Calculated properties

## MgHgS2 (space group R-3m), (11-20) slab, d_slab = 3.9 Å
r2SCAN results
surface energy γ: 0.19 J/m²